Computed values

tetragonal P42/nmc phase of ZrO2 with 1.56% of the O sublattice left vacant without charge compensation, pseudomorphic to the polar phase's (001) plane biaxially strained by -2%, adopting its own minimum-energy orientation, Zr32O63 cell by r2SCAN+rVV10 (remark: not checked against measurements) => minimum pseudocubic lattice parameter 4.960 Å, intermediate-length cell edge in the pseudocubic setting 5.118 Å, longest edge of the pseudocubic cell 5.165 Å
monoclinic (P21/c) Hf0.5Zr0.5O2 with Ge on 6.25% of the cation sites, clamped to the polar phase's (001) plane at +2% biaxial strain, in its own lowest orientation, one quasi-random Hf15Zr15Ge2O64 cell by r2SCAN+rVV10 (remark: not checked against measurements) => minimum pseudocubic lattice parameter 5.098 Å, intermediate-length cell edge in the pseudocubic setting 5.118 Å, longest edge of the pseudocubic cell 5.383 Å
ZrO2:La,Ta (3.12 and 3.12 cat%, respectively) in the monoclinic P21/c phase, zero stress, one Zr30LaTaO64 special quasirandom structure (SQS) by DFT-LDA (remark: not checked against measurements) => minimum pseudocubic lattice parameter 5.098 Å, intermediate-length cell edge in the pseudocubic setting 5.196 Å, longest edge of the pseudocubic cell 5.237 Å
Ce-doped monoclinic HfO2 (P21/c) with 6.25% of cation sites substituted, -1% biaxial strain relative to the polar phase's (001) plane, lowest-energy orientation for this phase, one Hf30Ce2O64 SQS cell by DFT (PBEsol) (remark: not checked against measurements) => minimum pseudocubic lattice parameter 4.995 Å, intermediate-length cell edge in the pseudocubic setting 5.195 Å, longest edge of the pseudocubic cell 5.329 Å